Formula  System  Theory  Remark  Closest nonbonded contact between adsorbate N and surface Ti [Å]  Largest Δd(N-N) on adsorption [Å]
N₂/O-terminated TiN(111), O filling the next N layer, one in three O bearing H  molecularly adsorbed at 1.08 per nm²  r²SCAN+rVV10  an idealized termination  3.79  0.000